Simulation summary

SnWO$_{4}$ (tin tungsten oxide) (P2$_{1}$3, No. 198) / r²SCAN (remark: signs depend on the cell's orientation) / lattice contribution to the linear electro-optic coefficient r$_{41}$ -0.23 pm/V
GaPO$_{2}$S$_{2}$ (C2, No. 5) / r²SCAN (remark: signs depend on the cell's orientation) / lattice contribution to the linear electro-optic coefficient r$_{61}$ -1.46 pm/V / lattice contribution to the linear electro-optic coefficient r$_{32}$ 0.89 pm/V / lattice contribution to the linear electro-optic coefficient r$_{41}$ 0.93 pm/V / lattice contribution to the linear electro-optic coefficient r$_{43}$ 0.01 pm/V / lattice contribution to the linear electro-optic coefficient r$_{12}$ -0.14 pm/V / lattice contribution to the linear electro-optic coefficient r$_{22}$ -0.51 pm/V
In3PO4 (P63) / r²SCAN (remark: signs depend on the cell's orientation) / lattice contribution to the linear electro-optic coefficient r$_{51}$ 5.65 pm/V / lattice contribution to the linear electro-optic coefficient r$_{33}$ 2.55 pm/V / lattice contribution to the linear electro-optic coefficient r$_{13}$ 0.82 pm/V / lattice contribution to the linear electro-optic coefficient r$_{41}$ 0.56 pm/V
ScSbSe$_{3}$ (R3m, No. 160) / r2SCAN and r2SCAN+rVV10 (remark: signs depend on the cell's orientation) / lattice contribution to the linear electro-optic coefficient r$_{33}$ 10.0 pm/V / lattice contribution to the linear electro-optic coefficient r$_{22}$ -9.63 pm/V / lattice contribution to the linear electro-optic coefficient r$_{51}$ -7.09 pm/V / lattice contribution to the linear electro-optic coefficient r$_{13}$ 0.64 pm/V
Na$_{2}$TiF$_{6}$ (sodium titanium fluoride) (P321, No. 150) / r²SCAN (remark: signs depend on the cell's orientation) / lattice contribution to the linear electro-optic coefficient r$_{41}$ 0.23 pm/V / lattice contribution to the linear electro-optic coefficient r$_{11}$ 0.08 pm/V
Na2ZnSi2O6 (Fdd2) / r²SCAN (remark: signs depend on the cell's orientation) / lattice contribution to the linear electro-optic coefficient r$_{23}$ 1.03 pm/V / lattice contribution to the linear electro-optic coefficient r$_{13}$ 0.57 pm/V / lattice contribution to the linear electro-optic coefficient r$_{42}$ 0.33 pm/V / lattice contribution to the linear electro-optic coefficient r$_{33}$ 0.34 pm/V / lattice contribution to the linear electro-optic coefficient r$_{51}$ -0.06 pm/V
Au$_{2}$BaSiSeS$_{3}$ (P1, No. 1) / r2SCAN and r2SCAN+rVV10 (remark: signs depend on the cell's orientation) / lattice contribution to the linear electro-optic coefficient r$_{31}$ -5.21 pm/V / lattice contribution to the linear electro-optic coefficient r$_{21}$ 4.55 pm/V / lattice contribution to the linear electro-optic coefficient r$_{53}$ -0.51 pm/V / lattice contribution to the linear electro-optic coefficient r$_{62}$ 0.38 pm/V / lattice contribution to the linear electro-optic coefficient r$_{33}$ 0.15 pm/V / lattice contribution to the linear electro-optic coefficient r$_{32}$ 0.28 pm/V
SbPS (P1, No. 1) / r2SCAN and r2SCAN+rVV10 (remark: signs depend on the cell's orientation) / lattice contribution to the linear electro-optic coefficient r$_{21}$ 3.65 pm/V / lattice contribution to the linear electro-optic coefficient r$_{33}$ 2.22 pm/V / lattice contribution to the linear electro-optic coefficient r$_{22}$ -4.02 pm/V / lattice contribution to the linear electro-optic coefficient r$_{11}$ -2.18 pm/V / lattice contribution to the linear electro-optic coefficient r$_{62}$ 1.37 pm/V / lattice contribution to the linear electro-optic coefficient r$_{41}$ 1.47 pm/V
Ag2InAlTe4 (I-4) / r2SCAN and r2SCAN+rVV10 (remark: signs depend on the cell's orientation) / lattice contribution to the linear electro-optic coefficient r$_{41}$ 0.99 pm/V / lattice contribution to the linear electro-optic coefficient r$_{63}$ 0.64 pm/V / lattice contribution to the linear electro-optic coefficient r$_{13}$ -0.08 pm/V / lattice contribution to the linear electro-optic coefficient r$_{51}$ -0.10 pm/V
BaSrY$_{4}$O$_{8}$ (barium strontium yttrium oxide) (Pmc2$_{1}$, No. 26) / r²SCAN (remark: signs depend on the cell's orientation) / lattice contribution to the linear electro-optic coefficient r$_{33}$ 0.63 pm/V / lattice contribution to the linear electro-optic coefficient r$_{23}$ -0.35 pm/V / lattice contribution to the linear electro-optic coefficient r$_{13}$ 0.11 pm/V / lattice contribution to the linear electro-optic coefficient r$_{51}$ 0.06 pm/V / lattice contribution to the linear electro-optic coefficient r$_{42}$ -0.03 pm/V
BiRhSe (bismuth rhodium selenide) (P2$_{1}$3, No. 198) / r²SCAN (remark: signs depend on the cell's orientation) / lattice contribution to the linear electro-optic coefficient r$_{41}$ 0.30 pm/V
WMgYNaO$_{6}$ (P2$_{1}$, No. 4) / r²SCAN (remark: signs depend on the cell's orientation) / lattice contribution to the linear electro-optic coefficient r$_{12}$ 1.87 pm/V / lattice contribution to the linear electro-optic coefficient r$_{41}$ -0.69 pm/V / lattice contribution to the linear electro-optic coefficient r$_{52}$ -0.53 pm/V / lattice contribution to the linear electro-optic coefficient r$_{32}$ 0.51 pm/V / lattice contribution to the linear electro-optic coefficient r$_{61}$ 0.10 pm/V / lattice contribution to the linear electro-optic coefficient r$_{22}$ 0.46 pm/V
Ta$_{3}$SbP$_{6}$O$_{24}$ (R3, No. 146) / r²SCAN (remark: signs depend on the cell's orientation) / lattice contribution to the linear electro-optic coefficient r$_{33}$ -1.75 pm/V / lattice contribution to the linear electro-optic coefficient r$_{41}$ 0.66 pm/V / lattice contribution to the linear electro-optic coefficient r$_{51}$ -0.79 pm/V / lattice contribution to the linear electro-optic coefficient r$_{22}$ -0.25 pm/V / lattice contribution to the linear electro-optic coefficient r$_{13}$ -0.66 pm/V / lattice contribution to the linear electro-optic coefficient r$_{11}$ -0.47 pm/V
Sr$_{4}$Sn$_{4}$O$_{11}$ (strontium tin oxide) (P1, No. 1) / r²SCAN (remark: signs depend on the cell's orientation) / lattice contribution to the linear electro-optic coefficient r$_{12}$ 34.2 pm/V / lattice contribution to the linear electro-optic coefficient r$_{21}$ -30.2 pm/V / lattice contribution to the linear electro-optic coefficient r$_{22}$ 36.5 pm/V / lattice contribution to the linear electro-optic coefficient r$_{11}$ -26.8 pm/V / lattice contribution to the linear electro-optic coefficient r$_{62}$ -9.71 pm/V / lattice contribution to the linear electro-optic coefficient r$_{61}$ 8.12 pm/V
KLiBeF$_{4}$ (potassium lithium beryllium fluoride) (P6$_{3}$, No. 173) / r²SCAN (remark: signs depend on the cell's orientation) / lattice contribution to the linear electro-optic coefficient r$_{33}$ -0.45 pm/V / lattice contribution to the linear electro-optic coefficient r$_{41}$ 0.21 pm/V / lattice contribution to the linear electro-optic coefficient r$_{13}$ 0.05 pm/V / lattice contribution to the linear electro-optic coefficient r$_{51}$ -0.04 pm/V
intermetallic BaCaMgBi$_{2}$ (Cmc2$_{1}$, No. 36) / r2SCAN and r2SCAN+rVV10 (remark: signs depend on the cell's orientation) / lattice contribution to the linear electro-optic coefficient r$_{33}$ 2.27 pm/V / lattice contribution to the linear electro-optic coefficient r$_{51}$ 0.02 pm/V / lattice contribution to the linear electro-optic coefficient r$_{42}$ -0.09 pm/V / lattice contribution to the linear electro-optic coefficient r$_{13}$ -0.31 pm/V / lattice contribution to the linear electro-optic coefficient r$_{23}$ -0.06 pm/V
CdBe$_{4}$Te$_{5}$ (cadmium beryllium telluride) (I$\bar{4}$m2, No. 119) / r2SCAN and r2SCAN+rVV10 (remark: signs depend on the cell's orientation) / lattice contribution to the linear electro-optic coefficient r$_{51}$ 0.14 pm/V / lattice contribution to the linear electro-optic coefficient r$_{13}$ -0.70 pm/V
CaYAl$_{3}$O$_{7}$ (calcium yttrium aluminum oxide) (Cmm2, No. 35) / r²SCAN (remark: signs depend on the cell's orientation) / lattice contribution to the linear electro-optic coefficient r$_{51}$ 0.40 pm/V / lattice contribution to the linear electro-optic coefficient r$_{33}$ 0.39 pm/V / lattice contribution to the linear electro-optic coefficient r$_{42}$ -0.27 pm/V / lattice contribution to the linear electro-optic coefficient r$_{13}$ 0.20 pm/V / lattice contribution to the linear electro-optic coefficient r$_{23}$ 0.21 pm/V
MgZnTe$_{2}$ (magnesium zinc telluride) (Pmn2$_{1}$, No. 31) / r2SCAN and r2SCAN+rVV10 (remark: signs depend on the cell's orientation) / lattice contribution to the linear electro-optic coefficient r$_{13}$ 0.20 pm/V / lattice contribution to the linear electro-optic coefficient r$_{51}$ -0.05 pm/V / lattice contribution to the linear electro-optic coefficient r$_{23}$ -0.02 pm/V / lattice contribution to the linear electro-optic coefficient r$_{42}$ 0.02 pm/V / lattice contribution to the linear electro-optic coefficient r$_{33}$ -0.02 pm/V
α-eucryptite (AlLiSiO$_{4}$) / r²SCAN (remark: signs depend on the cell's orientation) / lattice contribution to the linear electro-optic coefficient r$_{33}$ 0.04 pm/V / lattice contribution to the linear electro-optic coefficient r$_{22}$ -0.01 pm/V / lattice contribution to the linear electro-optic coefficient r$_{51}$ -0.01 pm/V / lattice contribution to the linear electro-optic coefficient r$_{11}$ -0.01 pm/V / lattice contribution to the linear electro-optic coefficient r$_{13}$ -0.01 pm/V / lattice contribution to the linear electro-optic coefficient r$_{41}$ 0.00 pm/V
Ge5Si11 (P1) / r²SCAN (remark: signs depend on the cell's orientation) / lattice contribution to the linear electro-optic coefficient r$_{33}$ 0.00 pm/V / lattice contribution to the linear electro-optic coefficient r$_{53}$ 0.00 pm/V / lattice contribution to the linear electro-optic coefficient r$_{31}$ 0.00 pm/V / lattice contribution to the linear electro-optic coefficient r$_{61}$ 0.00 pm/V / lattice contribution to the linear electro-optic coefficient r$_{12}$ 0.00 pm/V / lattice contribution to the linear electro-optic coefficient r$_{22}$ 0.00 pm/V
MoO$_{2}$Cl$_{2}$·H$_{2}$O (Pmn2$_{1}$, No. 31) / r2SCAN and r2SCAN+rVV10 (remark: signs depend on the cell's orientation) / lattice contribution to the linear electro-optic coefficient r$_{42}$ 0.86 pm/V / lattice contribution to the linear electro-optic coefficient r$_{33}$ 0.51 pm/V / lattice contribution to the linear electro-optic coefficient r$_{51}$ 0.06 pm/V / lattice contribution to the linear electro-optic coefficient r$_{13}$ 0.18 pm/V / lattice contribution to the linear electro-optic coefficient r$_{23}$ -0.84 pm/V
BaZnF4 (Cmc21) / r²SCAN (remark: signs depend on the cell's orientation) / lattice contribution to the linear electro-optic coefficient r$_{42}$ 1.26 pm/V / lattice contribution to the linear electro-optic coefficient r$_{33}$ -1.21 pm/V / lattice contribution to the linear electro-optic coefficient r$_{13}$ -0.68 pm/V / lattice contribution to the linear electro-optic coefficient r$_{23}$ 0.47 pm/V / lattice contribution to the linear electro-optic coefficient r$_{51}$ 0.10 pm/V
CuInAl$_{4}$S$_{8}$ (copper indium aluminum sulfide) (R3m, No. 160) / r²SCAN (remark: signs depend on the cell's orientation) / lattice contribution to the linear electro-optic coefficient r$_{22}$ -0.18 pm/V / lattice contribution to the linear electro-optic coefficient r$_{51}$ 0.01 pm/V / lattice contribution to the linear electro-optic coefficient r$_{33}$ -0.27 pm/V / lattice contribution to the linear electro-optic coefficient r$_{13}$ 0.31 pm/V
YAl$_{2}$N$_{3}$ (yttrium aluminum nitride) (Cmc2$_{1}$, No. 36) / r²SCAN (remark: signs depend on the cell's orientation) / lattice contribution to the linear electro-optic coefficient r$_{33}$ 0.57 pm/V / lattice contribution to the linear electro-optic coefficient r$_{13}$ -0.36 pm/V / lattice contribution to the linear electro-optic coefficient r$_{23}$ -0.25 pm/V / lattice contribution to the linear electro-optic coefficient r$_{51}$ -0.07 pm/V / lattice contribution to the linear electro-optic coefficient r$_{42}$ 0.24 pm/V
α-cristobalite SiO2 (P41212) / r²SCAN (remark: signs depend on the cell's orientation) / lattice contribution to the linear electro-optic coefficient r$_{41}$ 0.04 pm/V
In$_{2}$ZnGeO$_{6}$ (R3, No. 146) / r²SCAN (remark: signs depend on the cell's orientation) / lattice contribution to the linear electro-optic coefficient r$_{13}$ -3.24 pm/V / lattice contribution to the linear electro-optic coefficient r$_{33}$ -3.50 pm/V / lattice contribution to the linear electro-optic coefficient r$_{51}$ -0.43 pm/V / lattice contribution to the linear electro-optic coefficient r$_{11}$ -0.28 pm/V / lattice contribution to the linear electro-optic coefficient r$_{22}$ -0.20 pm/V / lattice contribution to the linear electro-optic coefficient r$_{41}$ 0.19 pm/V
half-Heusler ErNiSb (F-43m) / r²SCAN (remark: signs depend on the cell's orientation) / lattice contribution to the linear electro-optic coefficient r$_{41}$ -0.72 pm/V
ZnAl10O16 (R3m) / r²SCAN (remark: signs depend on the cell's orientation) / lattice contribution to the linear electro-optic coefficient r$_{33}$ 0.16 pm/V / lattice contribution to the linear electro-optic coefficient r$_{22}$ -0.06 pm/V / lattice contribution to the linear electro-optic coefficient r$_{13}$ -0.03 pm/V / lattice contribution to the linear electro-optic coefficient r$_{51}$ 0.01 pm/V
CaTaO2N (Pmc21) / r²SCAN (remark: signs depend on the cell's orientation) / lattice contribution to the linear electro-optic coefficient r$_{33}$ 52.3 pm/V / lattice contribution to the linear electro-optic coefficient r$_{23}$ 13.4 pm/V / lattice contribution to the linear electro-optic coefficient r$_{13}$ 11.9 pm/V / lattice contribution to the linear electro-optic coefficient r$_{42}$ 8.20 pm/V / lattice contribution to the linear electro-optic coefficient r$_{51}$ 4.61 pm/V
ZnAl2Te3Se (P1) / r2SCAN and r2SCAN+rVV10 (remark: signs depend on the cell's orientation) / lattice contribution to the linear electro-optic coefficient r$_{41}$ -0.26 pm/V / lattice contribution to the linear electro-optic coefficient r$_{52}$ -0.25 pm/V / lattice contribution to the linear electro-optic coefficient r$_{63}$ -0.12 pm/V / lattice contribution to the linear electro-optic coefficient r$_{51}$ 0.21 pm/V / lattice contribution to the linear electro-optic coefficient r$_{23}$ -0.06 pm/V / lattice contribution to the linear electro-optic coefficient r$_{43}$ -0.18 pm/V
ZnI$_{2}$O$_{6}$ (P2$_{1}$, No. 4) / r²SCAN (remark: signs depend on the cell's orientation) / lattice contribution to the linear electro-optic coefficient r$_{22}$ -5.45 pm/V / lattice contribution to the linear electro-optic coefficient r$_{43}$ -3.96 pm/V / lattice contribution to the linear electro-optic coefficient r$_{61}$ -3.56 pm/V / lattice contribution to the linear electro-optic coefficient r$_{32}$ -3.31 pm/V / lattice contribution to the linear electro-optic coefficient r$_{12}$ -2.54 pm/V / lattice contribution to the linear electro-optic coefficient r$_{63}$ -0.61 pm/V